DFT results

Q: What does RPBE give for interstitial O at the coincidence interface of C54 TiSi2(001) with N-terminated wurtzite AlN(000-1) (1 solute per 0.79 nm², 4:9 surface-cell coincidence, twist 0.1°, AlN strain 2.5% and 1.9%, axes set so that a < b < c) (remark: not checked against measurements; an idealized interface, with no sites tried inside the AlN)?
A: The ΔE_seg for the preferred segregation site, vs an interstitial site in bulk TiSi2 (<0 = bound) is -2.67 eV.